r2SCAN gives CeThN2Te [I4mm] a Bader volume averaged over Ce sites of 18.6 Å3, a Bader volume averaged over Th sites of 20.6 Å3, a Bader volume averaged over N sites of 13.6 Å3 and a Bader volume averaged over Te sites of 40.2 Å3.